{"formula": "wurtzite GaN", "case": "Ga vacancy defect complexed with a Sc substitutional on Ga, charge 0, spin 3/2, about Cs symmetry, nucleus: Ga with 4 N at 1.92 to 1.95 Å, 1.92 Å from the atom with the most spin, mean of 2 alike", "xc": "r2SCAN on HSE06 geometries", "e²qQ/h for ⁶⁹Ga [MHz]": 9.88, "Voronoi spin population of the atom [electrons]": -0.006}